First-principles data

adatom of O on free-standing puckered monolayer GeSe
functional: HSE
remark: the same atoms are lower as another defect; an unsure charge correction; such values missed their lab check
transition level ε(+2/0) measured from the VBM: -0.25 eV
transition level ε(+2/0) measured down from the CBM: 2.16 eV
vacuum-referenced (+2/0) charge transition level: -5.37 eV
transition level ε(0/-2) measured from the VBM: 1.32 eV
transition level ε(0/-2) measured down from the CBM: 0.59 eV
vacuum-referenced (0/-2) charge transition level: -3.79 eV

an adatom of Ni on free-standing monolayer 1T-PtS2
functional: r2SCAN+rVV10
remark: such values missed their lab check
transition level ε(+2/+1) measured from the VBM: -0.62 eV
transition level ε(+2/+1) measured down from the CBM: 2.68 eV
vacuum-referenced (+2/+1) charge transition level: -7.30 eV

4H-silicon carbide, pair made of the H interstitial and O substituting for C, most stable geometry for each charge state
functional: DD-r2SCAN
remark: the pair may not be bound; not checked against measurements
transition level ε(+3/+1) measured from the VBM: 0.46 eV
pressure coefficient of the (+3/+1) charge transition level with respect to the valence band edge: 7 meV/GPa
pressure coefficient of the (+3/+1) transition level relative to the conduction band, as depth below the CBM: -4 meV/GPa

Si2ON2 [Cmc21], Ca on Si's site
functional: r2SCAN with HSE06 band edges + a polaron self-interaction correction
remark: the host's gap may be too narrow; the carriers probably lie mostly on the host's atoms
transition level ε(-1/-2) measured from the VBM: 2.90 eV
transition level ε(-1/-2) measured down from the CBM: 3.71 eV

diamond cubic silicon [Fd-3m], Y interstitial, most stable geometry for each charge state
functional: r²SCAN
remark: the spin is unsure
transition level ε(+1/0) measured from the VBM: 0.63 eV
pressure coefficient of the (+1/0) charge transition level with respect to the valence band edge: -17 meV/GPa
pressure coefficient of the (+1/0) transition level relative to the conduction band, as depth below the CBM: -1 meV/GPa

w-aluminum nitride, vanadium substituting for Al
functional: DD-RSH-CAM
remark: less sure for a partly filled d or f shell; this method missed its lab check
transition level ε(+2/+1) measured from the VBM: 1.38 eV
transition level ε(+2/+1) measured down from the CBM: 5.02 eV
transition level ε(+1/0) measured from the VBM: 2.38 eV
transition level ε(+1/0) measured down from the CBM: 4.01 eV
transition level ε(0/-1) measured from the VBM: 5.21 eV
transition level ε(0/-1) measured down from the CBM: 1.19 eV

LiNbO3-type lithium tantalate, Zn interstitial
functional: r2SCAN with HSE06 band edges + a polaron self-interaction correction
remark: a lower state may be missing; the host's gap is unsure; the guest may have taken a host atom's site
transition level ε(+2/+1) measured from the VBM: 4.95 eV
transition level ε(+2/+1) measured down from the CBM: 0.49 eV

C [Fd-3m], Cl on C's site
functional: G0W0@r2SCAN + r2SCAN relaxation energies
remark: the host's gap may be too narrow; not converged with the cell's size; not checked against measurements
transition level ε(+1/0) measured from the VBM: 2.94 eV

S_Hf point defect in suspended monolayer 1T-HfS2
functional: r2SCAN+rVV10
remark: such values missed their lab check
transition level ε(+2/0) measured from the VBM: -0.51 eV
transition level ε(+2/0) measured down from the CBM: 2.13 eV
vacuum-referenced (+2/0) charge transition level: -7.21 eV
transition level ε(0/-2) measured from the VBM: 1.56 eV
transition level ε(0/-2) measured down from the CBM: 0.06 eV
vacuum-referenced (0/-2) charge transition level: -5.15 eV

InGaZnO4 (IGZO) [P2/m], S substituting for O, cations ordered, O site, first shell of 2 Ga + 2 Zn with mean distance 1.99 Å, m_tot = 1 μB at q = +3 and 0 μB at q = +2, metastable (not lowest-energy) state at q = +3
functional: r²SCAN
remark: one charge is never the lowest (negative U); an unsure charge correction; one charge would lose its carrier to a band; this method missed its lab check
transition level ε(+3/+2) measured from the VBM: -0.55 eV
transition level ε(+3/+2) measured down from the CBM: 2.34 eV

O at an interstitial site in amorphous In-Ga-Zn oxide (In:Ga:Zn = 1:1:2 at. ratio), site that forms a peroxide in charge state 0, with one O bonded to Ga at 1.97 and 2.05 Å and the other to Ga at 1.92 Å and Zn at 1.95 Å
functional: r²SCAN
remark: a learned potential made the glass; not checked against measurements, and a related check on crystals missed; one site in one model; includes a lasting rearrangement of the glass
transition level ε(0/-2) measured from the VBM: 0.73 eV

orthorhombic lead zirconate, Ca substituting for Zr
functional: DD-RSH-CAM
transition level ε(0/-2) measured from the VBM: 1.04 eV
transition level ε(0/-2) measured down from the CBM: 3.34 eV

2H-tungsten disulfide [P6_3/mmc], N substituting for S
functional: r2SCAN+rVV10 with HSE06 band edges
remark: may be too deep; only probably shallow; this method missed its lab check
transition level ε(0/-1) measured from the VBM: 0.16 eV
transition level ε(0/-1) measured down from the CBM: 1.42 eV

m-hafnium oxide, Mg substituting for Hf
functional: r2SCAN with HSE06 band edges + a polaron self-interaction correction
remark: a charge may not be stable; the host's gap may be too narrow; the carriers probably lie mostly on the host's atoms
transition level ε(-1/-2) measured from the VBM: 1.31 eV
transition level ε(-1/-2) measured down from the CBM: 4.37 eV

single F atom adsorbed on a suspended h-BN monolayer
functional: r2SCAN+rVV10 + spin-orbit coupling
remark: depends on the cell's size; such values missed their lab check
transition level ε(+1/0) measured from the VBM: -0.49 eV
vacuum-referenced (+1/0) charge transition level: -6.53 eV

bixbyite dysprosium oxide, B substituting for Dy, Wyckoff 8a site, 6-fold coordinated by O, mean neighbour distance 2.28 Å
functional: r2SCAN with HSE06 band edges
remark: the host's gap may be too narrow; the carriers probably lie mostly on the host's atoms; 4f levels left out
transition level ε(0/-1) measured from the VBM: 5.08 eV
transition level ε(0/-1) measured down from the CBM: 0.37 eV

low quartz (silica), Mg substituting for Si, μ_tot(q = 0) = 0 μB, μ_tot(q = -1) = 1 μB
functional: r²SCAN
remark: it has rearranged away from the named sites; the spin is unsure; this method missed its lab check
transition level ε(0/-1) measured from the VBM: 0.81 eV
transition level ε(0/-1) measured down from the CBM: 5.80 eV

zinc blende aluminum antimonide, Zn interstitial
functional: DD-RSH-CAM
remark: a charge may not be stable; a lower state may be missing; spin-orbit coupling matters here, and is left out; this method missed its lab check
transition level ε(+2/+1) measured from the VBM: 0.15 eV
transition level ε(+2/+1) measured down from the CBM: 1.64 eV

ferroelectric lithium niobate, Mo substituting for Li
functional: r2SCAN with HSE06 band edges
remark: less sure for a partly filled d or f shell; an unsure finite-size correction; the host's gap is unsure
transition level ε(+5/+4) measured from the VBM: 2.70 eV
transition level ε(+5/+4) measured down from the CBM: 2.33 eV

zinc-blende BP [F-43m], interstitial Ta
functional: r2SCAN with HSE06 band edges
remark: a lower state may be missing; spin-orbit coupling matters here, and is left out; less sure for a partly filled d or f shell; a charge may not be stable
transition level ε(+2/+1) measured from the VBM: 0.19 eV
transition level ε(+2/+1) measured down from the CBM: 1.77 eV

α-AlF3 [R-3c], B on Al's site
functional: DD-RSH-CAM
remark: the host's gap may be too wide
transition level ε(-1/-2) measured from the VBM: 14.94 eV
transition level ε(-1/-2) measured down from the CBM: 0.58 eV

excess Ru atom in non-crystalline Si3N4, averaged over the lowest-energy site in each cell
functional: r2SCAN+rVV10 on r2SCAN geometries
remark: not checked against measurements; a learned potential made the glass; the guest binds to a flaw of the glass in some cells
transition level ε(+2/+1) measured from the VBM: 0.54 eV
transition level ε(+1/0) measured from the VBM: 1.21 eV
transition level ε(0/-1) measured from the VBM: 1.88 eV

Au substitutional at the Se site of freestanding single-layer 2H-WSe2
functional: r2SCAN+rVV10 + spin-orbit coupling
remark: such values missed their lab check
transition level ε(+1/0) measured from the VBM: 0.35 eV
transition level ε(+1/0) measured down from the CBM: 1.07 eV
vacuum-referenced (+1/0) charge transition level: -4.74 eV
transition level ε(0/-1) measured from the VBM: 1.28 eV
transition level ε(0/-1) measured down from the CBM: 0.13 eV
vacuum-referenced (0/-1) charge transition level: -3.81 eV

diamond-cubic Ge [Fd-3m], Co on Ge's site, net spin 1 μB at charge 0 and 2 μB at charge -1
functional: DD-r2SCAN
remark: may be a broken-symmetry spin state; depends on the cell's size
transition level ε(0/-1) measured from the VBM: 0.18 eV
transition level ε(0/-1) measured down from the CBM: 0.52 eV
observed: Ge (Fd-3m): defect level above the valence band 0.25 eV (for Co, 300 K, acceptor), defect level below the conduction band 0.3 eV (for Co, acceptor)

β-Si3N4 [P63/m], Mn on Si's site, in its lowest form at each charge
functional: HSE
remark: not checked against measurements
transition level ε(0/-1) measured from the VBM: 1.52 eV
pressure coefficient of the (0/-1) charge transition level with respect to the valence band edge: 21 meV/GPa
pressure coefficient of the (0/-1) transition level relative to the conduction band, as depth below the CBM: -7 meV/GPa

interstitial W inside the layer in free-standing monolayer WSSe (Janus 2H)
functional: dielectric-dependent range-separated hybrid r2SCAN
remark: the same atoms are lower as another defect; such values missed their lab check
transition level ε(+1/0) measured from the VBM: 0.44 eV
transition level ε(+1/0) measured down from the CBM: 2.32 eV
vacuum-referenced (+1/0) charge transition level: -5.68 eV

oxygen interstitial (O_i) in amorphous In-Zn oxide with In:Zn = 1:5, at a site where it rests at charge 0 as a peroxide ion, with O bonded to In at 2.19 Å, Zn at 2.32 Å, and O bonded to Zn at 1.99 Å, Zn at 2.02 Å, In at 2.34 Å
functional: HSE
remark: a learned potential made the glass; not checked against measurements, and a related check on crystals missed; one site in one model; includes a lasting rearrangement of the glass
transition level ε(0/-2) measured from the VBM: 1.00 eV

Al_Sn point defect in suspended monolayer 1T-SnS2
functional: dielectric-dependent range-separated hybrid r2SCAN
remark: the defect holds the carrier little better than the perfect sheet does; such values missed their lab check
transition level ε(+2/+1) measured from the VBM: 0.55 eV
transition level ε(+2/+1) measured down from the CBM: 3.03 eV
vacuum-referenced (+2/+1) charge transition level: -7.47 eV

theta-alumina, pair made of an O-site vacancy and Si substituting for Al, most stable geometry for each charge state
functional: r²SCAN
remark: not checked against measurements
transition level ε(0/-1) measured from the VBM: 5.28 eV
pressure coefficient of the (0/-1) charge transition level with respect to the valence band edge: 18 meV/GPa
pressure coefficient of the (0/-1) transition level relative to the conduction band, as depth below the CBM: 27 meV/GPa

Se adatom on freestanding monolayer 1T-SnSe2
functional: r2SCAN+rVV10 + spin-orbit coupling
remark: such values missed their lab check
transition level ε(+2/0) measured from the VBM: 0.07 eV
transition level ε(+2/0) measured down from the CBM: 1.01 eV
vacuum-referenced (+2/0) charge transition level: -6.23 eV

MgO (magnesium oxide) [Fm-3m], Ba substituting for Mg
functional: HSE
remark: the host's gap may be too narrow
transition level ε(+1/0) measured from the VBM: 0.56 eV
transition level ε(+1/0) measured down from the CBM: 5.98 eV

anatase (titanium dioxide), Ge substituting for Ti
functional: HSE
remark: the carriers may be the host's own; a charge may not be stable; the host's gap is unsure
transition level ε(+2/0) measured from the VBM: 0.78 eV
transition level ε(+2/0) measured down from the CBM: 2.90 eV